Calculations on Br_N in hexagonal boron nitride with r²SCAN+rVV10 yield a distance between Br and its nearest neighbor B in the +2 charge state of 2.01 Å, a Δr(Br) from the lattice site, q = +2 of 1.02 Å, a distance between Br and its nearest neighbor B in the +1 charge state of 2.04 Å, a Δr(Br) from the lattice site, q = +1 of 1.20 Å, a distance between Br and its nearest neighbor B in the 0 charge state of 2.09 Å and a Δr(Br) from the lattice site, q = 0 of 1.40 Å.